First-principles data

HSEsol run on Th3SbAs3 (P213) finished: V/N = 25.5 Å³ per atom
DFT (r2SCAN) run on Fe2Pd3Al6 (P-3m1) finished: magnetization M = 0.00 μ_B/atom
DFT (r2SCAN) run on Nb3Cr2In (P63/mmc) finished: largest atomic magnetic moment = 2.80 μB, volume magnetization μ0M = 0.00 T, spin polarization ratio at the Fermi energy (absolute value) = 0.00 %, energy change from FM to the most stable non-FM ordering = -42 meV per magnetic atom
DFT-PBEsol run on samarium(II) sulfide(100) surface (Fm-3m) finished: vacuum work function = 2.49 eV
r2SCAN+rVV10 run on ZrMoO5 (P-1) finished: mass density = 5.22 g/cc, energy relative to the most stable decomposition products = 33 meV/atom, cohesive energy = 6.54 eV atom⁻¹
DFT (r2SCAN) run on SrCuZnF7 (C2/c) finished: E_form = -2.69 eV atom⁻¹
DFT (r2SCAN) run on La4Y2O9(110) surface (C2/m) finished: surface energy per unit area = 0.96 J m⁻²
r2SCAN+rVV10 run on SnB6Se8 (P-3m1) finished: V/N = 18.1 Å³ per atom